Relaxed structures from a DFT study of these cases:
- a Ga dangling bond (backed by three N) with Ge in place of the Ga near the interface of SiO2 on the polar faces of Al0.25Ga0.75N
- a Ga dangling bond (backed by three N) near the interface of SiO2 on the polar faces of Al0.25Ga0.75N

They can include metastable forms and reference structures, such as a clean host or a free molecule. Learned potentials proposed many of the starting structures, and made any amorphous part.

A periodic cell (Al20Ga58GeH5N75O73Si33, charge -2), relaxed in r2SCAN:
265
Lattice="11.4786 0 0 -0.4415 11.4701 0 0.8757 -0.6175 24.9292" pbc="T T T"
N 2.257 8.842 0.407
N 8.453 7.184 0.481
N 4.579 11.056 0.549
N 9.356 4.157 0.643
N 5.386 7.926 0.649
N 6.202 4.892 0.707
N 3.256 5.717 0.677
N 0.115 6.446 0.658
N 1.827 0.41 0.826
N 7.178 1.901 0.828
N 0.988 3.393 0.805
N 10.71 9.562 0.804
N 7.737 10.319 0.798
N 10.328 1.136 0.893
N 4.087 2.697 0.916
Ga 7.987 5.405 1.238
Ga 1.876 7.027 1.234
Ga 10.252 7.711 1.214
Ga 4.052 9.292 1.19
Ga 6.746 0.083 1.324
Ga 3.696 0.846 1.278
Ga 11.108 4.698 1.305
Al 4.977 6.17 1.35
Ga 7.173 8.515 1.294
Al 1.005 10.062 1.257
Al 0.547 1.657 1.43
Ga 8.962 2.393 1.377
Ga 2.739 3.975 1.394
Al 9.438 10.853 1.4
Ga 5.864 3.168 1.471
N 3.673 0.852 3.239
N 11.116 4.688 3.24
N 7.98 5.443 3.211
N 4.957 6.212 3.242
N 1.922 7.005 3.21
N 10.222 7.715 3.177
N 7.104 8.482 3.227
N 4.055 9.219 3.177
N 1.049 9.978 3.161
N 6.719 0.087 3.261
N 0.574 1.646 3.283
N 8.916 2.406 3.309
N 2.756 3.997 3.316
N 9.387 10.792 3.263
N 5.856 3.205 3.373
Al 5.369 7.981 3.849
Al 2.33 8.752 3.85
Ga 10.723 9.499 3.833
Ga 1.898 0.327 3.852
Ga 10.267 1.123 3.895
Ga 4.068 2.651 3.923
Ga 0.982 3.44 3.921
Ga 9.341 4.207 3.905
Al 6.264 4.968 3.909
Al 3.211 5.741 3.888
Ga 0.114 6.475 3.853
Ga 8.459 7.216 3.872
Ga 7.603 10.274 3.893
Ga 4.516 11.017 3.893
Ga 7.151 1.873 3.95
N 5.351 8.016 5.747
N 1.875 0.334 5.78
N 10.247 1.111 5.811
N 4.052 2.644 5.843
N 0.941 3.452 5.836
N 9.387 4.212 5.839
N 6.263 4.96 5.793
N 3.175 5.744 5.778
N 0.131 6.441 5.811
N 8.457 7.232 5.809
N 2.347 8.722 5.757
N 10.699 9.502 5.765
N 7.55 10.304 5.831
N 4.531 10.998 5.837
N 7.123 1.833 5.872
Ga 0.547 1.629 6.426
Ga 8.914 2.396 6.439
Al 11.127 4.69 6.446
Al 1.875 6.969 6.406
Ga 10.24 7.724 6.426
Al 4.077 9.248 6.436
Ga 0.993 10.012 6.406
Ga 9.356 10.783 6.411
Al 6.688 0.08 6.469
Ga 3.642 0.839 6.472
Ga 5.821 3.176 6.504
Ga 2.73 3.948 6.464
Ga 8.016 5.449 6.508
Ga 4.947 6.234 6.504
Ga 7.112 8.498 6.478
N 6.668 0.096 8.342
N 0.561 1.596 8.335
N 8.908 2.388 8.343
N 11.124 4.661 8.323
N 1.872 6.939 8.292
N 4.105 9.215 8.329
N 0.979 10.054 8.34
N 9.343 10.773 8.33
N 3.596 0.881 8.393
N 5.786 3.209 8.443
N 2.759 3.902 8.384
N 7.971 5.423 8.447
N 10.201 7.734 8.356
N 7.071 8.467 8.425
N 4.997 6.225 8.476
Ga 10.242 1.105 8.945
Ga 0.071 6.456 8.935
Ga 2.317 8.741 8.892
Al 1.862 0.364 8.955
Ga 7.138 1.884 9.009
Al 4.033 2.641 9.042
Ga 0.991 3.38 9.039
Ga 9.359 4.155 9.028
Ga 10.662 9.516 8.98
Ga 7.558 10.284 8.983
Al 6.255 4.934 9.145
Ga 3.214 5.659 9.081
Ga 8.442 7.218 9.091
Al 5.354 7.995 9.133
Ga 4.456 11.042 9.095
N 1.718 0.33 10.771
N 10.196 1.124 10.842
N 2.262 8.711 10.838
N 7.2 1.888 10.927
N 4.014 2.743 10.853
N 9.389 4.096 10.944
N 11.585 6.482 10.85
N 7.597 10.286 10.89
N 0.968 3.29 10.974
N 3.151 5.738 11.045
N 8.471 7.217 11.025
N 10.645 9.513 10.957
N 4.457 10.951 11.009
N 6.293 4.941 11.092
N 5.31 8.029 11.083
Al 1.823 6.965 11.242
Ga 0.97 10.058 11.231
Ga 6.644 0.107 11.511
Al 0.484 1.501 11.485
Ga 5.767 3.078 11.548
Ga 11.182 4.653 11.509
Ga 9.332 10.831 11.462
Al 8.935 2.352 11.552
Ga 7.148 8.53 11.648
Ga 8.121 5.398 11.697
Ga 10.249 7.718 11.704
Al 3.921 9.27 11.676
Ga 4.932 6.208 11.8
Ge 2.756 3.746 11.948
Ga 3.527 0.854 12.147
O 11.655 0.959 13.113
O 5.519 2.265 13.163
O 11.417 5.159 13.242
H 10.489 7.861 13.211
O 3.085 9.087 13.247
O 6.896 -0.111 13.276
O 9.253 2.143 13.255
O 8.734 5.322 13.418
O 7.526 8.893 13.415
O 5.017 6.231 13.652
O 9.06 11.041 13.711
Si 10.27 1.089 13.92
Si 7.492 10.39 13.997
Si 10.138 5.259 14.202
Si 5.435 2.421 14.736
Si 3.229 9.192 14.854
O 6.502 3.618 15.047
Si 4.367 6.334 15.118
O 4.312 10.356 15.066
O 3.904 2.759 15.171
O 10.272 4.016 15.239
O 3.124 5.266 15.228
O 10.212 6.555 15.226
O 10.693 1.469 15.446
O 3.726 7.78 15.417
O 6.975 10.455 15.543
O 5.883 1.17 15.668
O 1.297 3.235 15.651
Si 2.827 3.775 15.79
O 1.889 9.487 15.769
Si 5.491 11.049 15.901
Si 11.207 2.937 15.964
O 7.994 5.513 16.143
Si 7.344 4.018 16.336
O 5.387 6.214 16.414
Si 9.135 6.661 16.405
O 8.722 8.241 16.6
O 10.954 9.698 16.712
O 8.383 2.887 16.841
Si 1.027 9.404 17.136
O 3.125 3.847 17.371
Si 9.519 9.397 17.419
O 5.143 10.665 17.434
O 10.869 3.008 17.571
O 6.287 4.103 17.579
O 8.623 10.723 17.733
Si 5.832 5.628 17.865
O 9.711 6.255 17.873
O 1.105 7.97 17.949
Si 9.346 2.91 18.151
O 1.536 10.556 18.195
Si 3.248 4.647 18.742
O 7.131 6.252 18.675
O 4.548 5.621 18.841
O 1.957 5.598 18.938
O 9.933 8.893 18.913
Si 5.523 -0.371 18.974
O 9.17 1.56 19.011
Si 8.669 5.765 19.017
Si 8.591 0.059 19.083
O 4.567 0.937 19.14
O 8.892 4.154 19.112
O 7.016 0.098 19.344
Si 1.496 7.105 19.28
Si 1.766 -0.35 19.708
O 3.42 3.462 19.814
O 4.583 9.789 19.827
O 2.144 1.209 19.908
O 2.736 7.87 19.982
Si 3.621 1.887 20.064
O 11.275 10.882 20.145
Si 10.065 9.826 20.234
O 9.098 6.462 20.407
O 11.752 6.873 20.352
O 8.75 10.74 20.376
Si 3.371 9.165 20.709
O 2.239 10.319 20.776
Si 10.371 7.127 21.144
O 10.252 8.724 21.381
O 4.323 1.919 21.515
O 5.759 -0.253 22.075
O 3.668 8.705 22.25
Si 5.226 1.162 22.591
O 10.225 6.488 22.669
O 6.165 8.63 23.12
O 5.328 4.179 23.197
O 1.563 7.308 23.182
O 10.154 1.909 23.339
O 8.76 4.104 23.323
O 11.482 4.23 23.25
O 2.731 4.717 23.294
O 1.515 0.883 23.45
O 6.429 1.934 23.361
O 7.414 6.261 23.366
O 8.168 -0.56 23.526
O 4.682 6.602 23.49
O 8.737 8.338 23.505
Si 2.679 8.395 23.52
Ga 5.984 10.361 23.509
Ga 1.155 5.574 23.639
O 1.955 9.867 23.621
O 10.304 10.364 23.587
O 4.096 0.648 23.715
Ga 7 3.722 23.702
Si 8.968 6.76 23.674
Si 10.18 3.454 23.758
Si 4.182 5.077 23.807
Si 6.148 7.23 23.803
Ga 11.25 0.603 23.851
Si 2.675 -0.056 23.999
Si 8.832 9.863 23.961
H 8.012 1.255 24.733
H 1.891 2.764 24.71
H 11.534 9.033 24.712
H 5.057 2.129 24.834

A periodic cell (Al20Ga58GeH5N75O73Si33, charge +2), relaxed in r2SCAN:
265
Lattice="11.4786 0 0 -0.4415 11.4701 0 0.8757 -0.6175 24.9292" pbc="T T T"
N 8.501 7.171 0.494
N 2.305 8.833 0.464
N 4.629 11.064 0.599
N 9.412 4.153 0.709
N 0.167 6.443 0.732
N 5.426 7.929 0.704
N 6.246 4.892 0.771
N 3.299 5.714 0.751
N 1.891 0.415 0.884
N 10.382 1.129 0.948
N 7.232 1.902 0.884
N 1.044 3.393 0.876
N 10.763 9.562 0.857
N 7.792 10.32 0.854
N 4.141 2.697 0.977
Ga 10.297 7.711 1.232
Ga 4.101 9.3 1.215
Ga 6.8 0.08 1.347
Ga 3.755 0.847 1.313
Ga 8.038 5.406 1.254
Ga 1.927 7.033 1.278
Ga 7.228 8.511 1.304
Al 1.062 10.065 1.283
Ga 9.022 2.388 1.411
Ga 2.795 3.974 1.448
Ga 11.162 4.697 1.352
Al 5.027 6.173 1.389
Al 9.493 10.851 1.44
Al 0.602 1.653 1.467
Ga 5.92 3.168 1.513
N 10.286 7.727 3.226
N 4.119 9.232 3.237
N 1.113 9.989 3.214
N 6.788 0.09 3.314
N 3.739 0.86 3.308
N 0.639 1.649 3.343
N 11.183 4.692 3.313
N 8.048 5.455 3.259
N 5.017 6.223 3.304
N 1.984 7.018 3.284
N 7.173 8.487 3.268
N 9.457 10.797 3.323
N 8.986 2.407 3.368
N 5.921 3.207 3.438
N 2.82 4 3.398
Ga 1.963 0.329 3.876
Ga 10.334 1.124 3.928
Ga 9.4 4.214 3.924
Al 6.335 4.981 3.92
Al 3.274 5.757 3.916
Ga 0.173 6.491 3.87
Ga 8.528 7.229 3.893
Al 5.438 7.998 3.863
Al 2.396 8.77 3.884
Ga 10.796 9.506 3.864
Ga 7.675 10.275 3.913
Ga 4.589 11.023 3.916
Ga 7.224 1.871 3.968
Ga 4.136 2.655 3.953
Ga 1.04 3.438 3.956
N 1.956 0.345 5.842
N 6.347 4.981 5.832
N 3.248 5.765 5.85
N 5.434 8.04 5.792
N 2.421 8.752 5.828
N 10.795 9.522 5.828
N 10.335 1.117 5.879
N 7.21 1.844 5.92
N 4.131 2.658 5.927
N 1.01 3.45 5.918
N 9.455 4.221 5.889
N 0.198 6.464 5.867
N 8.541 7.257 5.864
N 7.642 10.318 5.888
N 4.618 11.015 5.903
Ga 2.798 3.964 6.437
Al 11.189 4.717 6.439
Al 1.931 7.007 6.408
Ga 9.448 10.784 6.449
Al 6.786 0.092 6.486
Ga 3.718 0.834 6.474
Ga 0.629 1.612 6.461
Ga 9 2.403 6.453
Ga 5.93 3.195 6.477
Ga 8.102 5.478 6.515
Ga 5.045 6.265 6.478
Ga 10.318 7.759 6.462
Ga 7.197 8.519 6.496
Al 4.159 9.265 6.455
Ga 1.072 10.038 6.463
N 11.192 4.691 8.348
N 1.935 6.989 8.334
N 6.785 0.115 8.397
N 0.671 1.577 8.439
N 9.003 2.391 8.387
N 10.3 7.788 8.427
N 4.198 9.239 8.387
N 9.465 10.774 8.401
N 3.698 0.891 8.456
N 5.893 3.237 8.46
N 2.825 3.933 8.466
N 8.056 5.459 8.486
N 5.09 6.262 8.512
N 7.156 8.493 8.478
N 1.091 10.109 8.451
Al 4.168 2.658 8.877
Ga 0.993 3.39 8.923
Ga 3.298 5.76 8.905
Ga 2.403 8.784 8.94
Ga 10.321 1.099 8.984
Ga 7.238 1.912 9.022
Ga 9.423 4.172 9.014
Ga 0.128 6.487 8.954
Ga 7.688 10.29 9.009
Ga 4.591 11.046 9.034
Al 1.988 0.372 9.072
Al 6.349 4.96 9.133
Ga 8.537 7.26 9.111
Ga 10.802 9.553 9.097
Al 5.452 8.028 9.157
N 4.096 2.755 10.79
N 10.345 1.135 10.895
N 9.479 4.102 10.929
N 0.173 6.493 10.887
N 2.397 8.672 10.886
N 7.727 10.303 10.934
N 2.036 0.406 11.036
N 7.278 1.929 10.985
N 1.064 3.331 11.041
N 3.206 5.689 11.049
N 4.561 11.034 11.032
Ge 2.771 3.926 11.125
N 6.346 4.935 11.108
N 8.56 7.262 11.062
N 10.862 9.597 11.11
Al 1.872 6.971 11.242
N 5.36 8.075 11.168
Ga 6.83 0.116 11.529
Ga 3.838 0.975 11.601
Al 0.578 1.49 11.61
Al 9.055 2.373 11.573
Ga 5.901 3.104 11.63
Ga 11.183 4.723 11.562
Ga 1.213 10.053 11.641
Ga 9.458 10.843 11.583
Ga 8.207 5.425 11.659
Ga 7.249 8.562 11.71
Al 3.97 9.347 11.684
Ga 5.073 6.237 11.845
Ga 10.344 7.771 11.774
O 5.021 1.966 12.986
O 2.643 9.83 13.104
O 11.729 0.938 13.222
O 6.956 -0.005 13.302
O 9.338 2.134 13.259
O 11.438 5.109 13.299
H 10.574 7.839 13.287
O 8.745 5.24 13.357
O 7.487 8.947 13.481
O 4.955 5.933 13.626
O 9.085 11.039 13.748
Si 10.3 1.076 13.996
Si 7.48 10.444 14.071
Si 10.11 5.223 14.216
O 3.266 7.696 14.437
Si 5.141 2.28 14.62
O 6.352 3.385 14.712
Si 2.99 9.275 14.661
Si 4.069 6.349 14.922
O 4.403 10.007 14.865
O 3.642 2.793 14.969
O 2.877 5.253 15.141
O 10.134 3.979 15.229
O 10.104 6.543 15.176
O 5.467 1.011 15.538
O 10.609 1.441 15.53
O 6.879 10.536 15.58
O 1.111 3.23 15.706
Si 2.631 3.777 15.783
O 7.729 5.595 15.82
O 1.905 9.486 15.824
Si 5.311 10.918 15.857
Si 7.091 4.084 16.014
Si 11.028 2.941 16.054
O 4.934 6.595 16.299
Si 8.924 6.664 16.268
O 8.629 8.265 16.485
O 10.932 9.624 16.622
O 8.087 3.015 16.703
O 5.867 4.298 17.054
Si 0.967 9.355 17.173
O 3.025 3.81 17.318
Si 9.48 9.379 17.329
O 4.787 10.55 17.323
O 10.557 3.059 17.603
Si 5.532 5.779 17.625
O 8.639 10.744 17.592
O 9.419 6.152 17.72
O 1.065 7.893 17.902
Si 8.987 2.961 18.071
O 1.439 10.501 18.235
O 6.873 6.297 18.422
Si 3.115 4.588 18.721
O 4.361 5.63 18.713
O 8.782 1.576 18.846
O 9.868 8.888 18.826
Si 8.45 0.006 18.923
O 1.793 5.493 18.938
Si 8.369 5.78 18.902
Si 4.893 10.962 18.893
O 8.48 4.163 19.045
O 6.881 -0.178 19.096
O 4.491 0.86 19.124
Si 1.352 7.017 19.269
Si 1.676 -0.408 19.765
O 3.375 3.391 19.755
O 4.412 9.677 19.773
O 2.102 1.137 19.975
O 2.575 7.751 20.026
Si 3.58 1.824 20.078
O 11.533 6.844 20.244
Si 9.936 9.821 20.167
O 8.642 10.768 20.237
O 11.173 10.85 20.162
O 8.852 6.494 20.262
Si 3.241 9.055 20.715
O 2.115 10.211 20.817
Si 10.148 7.102 21.034
O 10.02 8.697 21.305
O 4.338 1.9 21.501
O 5.784 -0.255 22.079
O 3.638 8.626 22.237
O 10.075 6.435 22.541
Si 5.253 1.165 22.593
O 6.142 8.636 23.18
O 5.348 4.168 23.265
O 11.485 4.279 23.306
O 1.542 7.316 23.271
O 6.459 1.93 23.374
O 10.2 1.91 23.41
O 8.788 4.108 23.415
O 2.755 4.692 23.375
O 7.393 6.245 23.41
O 1.56 0.88 23.519
Ga 6.026 10.38 23.515
O 8.213 -0.566 23.58
O 4.679 6.599 23.564
O 8.739 8.319 23.58
Si 2.704 8.372 23.556
O 10.351 10.34 23.631
Ga 7.025 3.709 23.735
Ga 1.195 5.572 23.694
Si 8.954 6.73 23.674
O 2.032 9.864 23.69
O 4.144 0.665 23.75
Si 10.217 3.457 23.815
Ga 11.292 0.586 23.884
Si 4.207 5.066 23.871
Si 6.149 7.232 23.851
Si 2.734 -0.052 24.046
Si 8.875 9.849 24.003
H 8.071 1.261 24.787
H 1.953 2.768 24.778
H 11.583 9.037 24.764
H 5.103 2.125 24.891

A periodic cell (Al20Ga58GeH5N75O73Si33, charge +4), relaxed in r2SCAN:
265
Lattice="11.4786 0 0 -0.4415 11.4701 0 0.8757 -0.6175 24.9292" pbc="T T T"
N 8.452 7.15 0.484
N 2.257 8.809 0.465
N 4.573 11.03 0.626
N 9.353 4.128 0.72
N 0.115 6.416 0.724
N 5.372 7.894 0.705
N 6.194 4.871 0.78
N 3.249 5.682 0.751
N 1.831 0.377 0.898
N 7.168 1.872 0.904
N 0.982 3.361 0.889
N 10.704 9.526 0.871
N 7.727 10.284 0.863
N 10.319 1.097 0.967
N 4.071 2.659 0.99
Ga 10.239 7.678 1.242
Ga 4.043 9.261 1.241
Ga 7.988 5.39 1.273
Ga 1.87 7.006 1.287
Ga 7.17 8.473 1.317
Al 1 10.027 1.301
Ga 6.743 0.046 1.383
Ga 3.688 0.808 1.351
Ga 8.96 2.36 1.428
Ga 11.107 4.671 1.361
Al 4.966 6.149 1.412
Al 0.547 1.62 1.484
Ga 5.851 3.141 1.522
Ga 2.728 3.944 1.466
Al 9.431 10.81 1.452
N 10.209 7.686 3.236
N 1.037 9.948 3.23
N 6.705 0.049 3.34
N 3.659 0.818 3.335
N 11.106 4.655 3.322
N 7.967 5.416 3.274
N 4.938 6.185 3.317
N 1.908 6.978 3.288
N 7.092 8.447 3.281
N 4.042 9.19 3.251
N 9.379 10.755 3.337
N 0.562 1.606 3.362
N 8.908 2.365 3.387
N 5.837 3.171 3.446
N 2.741 3.961 3.408
Ga 1.884 0.279 3.913
Ga 10.26 1.077 3.948
Ga 9.323 4.175 3.938
Al 6.248 4.943 3.947
Al 3.194 5.715 3.939
Ga 0.098 6.451 3.889
Ga 8.449 7.192 3.909
Al 5.355 7.956 3.896
Al 2.317 8.726 3.907
Ga 10.724 9.461 3.882
Ga 7.597 10.23 3.934
Ga 7.136 1.834 3.987
Ga 4.052 2.617 3.983
Ga 0.964 3.398 3.978
Ga 4.504 10.974 3.953
N 5.326 7.993 5.826
N 2.323 8.704 5.841
N 10.704 9.477 5.848
N 1.858 0.292 5.879
N 10.243 1.067 5.896
N 7.101 1.798 5.936
N 4.027 2.615 5.949
N 0.917 3.405 5.937
N 9.354 4.174 5.904
N 6.235 4.936 5.858
N 3.15 5.718 5.861
N 0.101 6.419 5.879
N 8.44 7.215 5.877
N 7.546 10.271 5.905
N 4.511 10.959 5.934
Al 1.84 6.96 6.434
Al 6.678 0.039 6.507
Ga 3.622 0.793 6.513
Ga 0.536 1.571 6.492
Ga 8.896 2.346 6.454
Ga 5.818 3.149 6.513
Ga 2.703 3.931 6.484
Al 11.094 4.672 6.457
Ga 7.991 5.434 6.516
Ga 4.926 6.217 6.53
Ga 10.22 7.709 6.473
Ga 7.087 8.473 6.516
Al 4.041 9.21 6.511
Ga 0.986 9.975 6.508
Ga 9.352 10.732 6.465
N 1.825 6.931 8.335
N 6.664 0.052 8.411
N 8.883 2.32 8.381
N 11.07 4.639 8.368
N 10.181 7.74 8.439
N 9.353 10.722 8.418
N 3.588 0.845 8.49
N 0.563 1.53 8.474
N 5.768 3.183 8.497
N 2.709 3.895 8.506
N 7.927 5.416 8.49
N 7.033 8.446 8.498
N 4.052 9.173 8.451
N 0.991 10.031 8.503
N 4.951 6.209 8.566
Al 4.036 2.614 8.938
Ga 10.21 1.045 8.999
Ga 7.116 1.846 9.032
Ga 0.887 3.352 8.951
Ga 9.283 4.107 8.961
Ga 3.147 5.73 9.038
Ga 11.526 6.45 8.963
Ga 7.571 10.243 9.031
Al 1.881 0.308 9.097
Al 6.218 4.912 9.148
Ga 8.414 7.216 9.093
Ga 2.265 8.663 9.087
Ga 10.692 9.499 9.109
Ga 4.469 10.981 9.069
Al 5.327 7.976 9.201
N 10.228 1.077 10.908
N 3.946 2.699 10.862
N 9.267 4.004 10.88
N 11.49 6.446 10.854
N 1.919 0.344 11.048
N 7.157 1.851 10.978
N 2.222 8.503 11.042
N 7.615 10.254 10.951
N 0.9 3.328 11.129
N 6.245 4.887 11.147
N 8.404 7.207 11.079
N 10.737 9.551 11.138
N 4.441 10.958 11.064
Ge 2.635 3.891 11.237
N 3.053 5.648 11.152
N 5.25 8.025 11.208
Ga 10.94 4.71 11.478
Ga 6.701 0.054 11.557
Ga 3.722 0.895 11.622
Al 0.47 1.454 11.599
Al 8.916 2.287 11.567
Ga 5.803 3.047 11.637
Ga 8.118 5.376 11.557
Ga 9.34 10.797 11.628
Ga 10.196 7.671 11.716
Ga 7.114 8.536 11.745
Al 3.825 9.261 11.736
Ga 1.112 9.985 11.669
Al 1.601 6.801 11.777
Ga 4.939 6.19 11.883
O 9.955 5.481 12.916
O 5.078 1.926 13.009
O 2.62 9.863 13.141
O 11.672 0.957 13.22
H 10.299 8.083 13.237
O 6.945 -0.041 13.319
O 9.278 2.206 13.256
O 0.95 6.174 13.331
O 7.542 8.944 13.482
O 4.984 5.922 13.673
O 9.06 11.103 13.798
Si 10.263 1.168 13.998
Si 11.065 5.722 14.126
Si 7.485 10.436 14.101
O 6.611 3.441 14.519
O 3.429 7.801 14.455
Si 5.377 2.341 14.593
Si 3.042 9.358 14.688
O 11.081 4.305 14.884
O 4.376 10.218 14.895
O 3.967 2.982 15.008
Si 4.152 6.426 14.976
O 10.476 6.83 15.137
O 2.971 5.346 15.322
O 8.063 5.692 15.441
O 10.663 1.696 15.461
O 5.715 1.137 15.594
O 6.894 10.499 15.605
O 1.508 3.016 15.809
Si 7.348 4.225 15.776
Si 11.38 3.093 15.929
Si 2.91 3.815 15.886
O 1.966 9.499 15.854
Si 5.37 11.014 15.896
Si 9.159 6.765 16.097
O 5.068 6.723 16.307
O 8.403 3.209 16.445
O 8.766 8.332 16.361
O 11.029 9.715 16.636
O 6.149 4.462 16.836
Si 1.048 9.413 17.201
Si 9.557 9.441 17.275
O 10.783 3.347 17.415
O 3.295 3.842 17.423
O 4.847 10.663 17.371
O 9.599 6.197 17.542
O 8.694 10.792 17.498
Si 5.737 5.863 17.553
Si 9.223 3.097 17.86
O 1.127 7.957 17.943
O 1.551 10.556 18.249
O 7.099 6.409 18.275
O 9.029 1.677 18.581
O 4.654 5.636 18.722
Si 8.578 0.144 18.804
Si 3.337 4.686 18.786
Si 8.569 5.846 18.755
O 9.888 8.939 18.783
Si 5.454 -0.352 18.922
O 8.645 4.229 18.875
O 6.998 0.065 19.04
O 2.038 5.633 18.972
O 4.577 0.993 19.173
Si 1.495 7.123 19.308
Si 1.756 -0.322 19.754
O 2.116 1.252 19.892
O 3.487 3.513 19.873
O 4.577 9.847 19.868
O 2.701 7.93 20.024
Si 3.593 1.918 20.084
O 9.041 6.508 20.14
Si 9.986 9.877 20.118
O 8.754 10.914 20.135
O 11.277 10.837 20.167
O 11.689 6.932 20.308
Si 3.354 9.215 20.75
O 2.258 10.402 20.843
Si 10.244 7.156 21.012
O 10.021 8.747 21.266
O 4.225 1.876 21.573
O 5.873 -0.195 22.113
O 3.656 8.742 22.299
O 10.08 6.471 22.519
Si 5.167 1.157 22.62
O 5.326 4.153 23.248
O 1.578 7.263 23.223
O 6.109 8.615 23.193
O 11.45 4.251 23.318
O 10.143 1.886 23.433
O 6.344 1.981 23.399
O 8.771 4.106 23.394
O 2.718 4.631 23.38
O 7.369 6.216 23.406
O 1.517 0.87 23.549
O 4.663 6.549 23.531
O 8.156 -0.576 23.604
Si 8.94 6.724 23.649
O 8.686 8.309 23.556
Si 2.67 8.374 23.558
Ga 5.97 10.346 23.584
Ga 1.168 5.543 23.684
O 1.907 9.822 23.707
O 10.298 10.323 23.664
O 4.113 0.537 23.75
Si 10.181 3.437 23.826
Ga 7.02 3.792 23.761
Ga 11.246 0.566 23.887
Si 4.155 5.035 23.884
Si 6.12 7.201 23.855
Si 8.816 9.828 24.017
Si 2.664 -0.104 24.063
H 8.028 1.221 24.807
H 1.891 2.731 24.792
H 11.53 9.005 24.778
H 5.031 2.087 24.906
